Compound	Space group	Theory	Fermi-level density of states [per eV per atom]
monoclinic AuSb<sub>2</sub>P	Cm	DFT-r2SCAN	0.31
trigonal Mo<sub>4</sub>Ta<sub>3</sub>Ti<sub>2</sub>	P-3m1	DFT-r2SCAN	1.04
hexagonal Ti<sub>5</sub>As<sub>3</sub>N	P6<sub>3</sub>/mcm	DFT-r2SCAN	0.73
monoclinic AgRh<sub>3</sub>La<sub>6</sub>	P2<sub>1</sub>/m	DFT-r2SCAN	0.59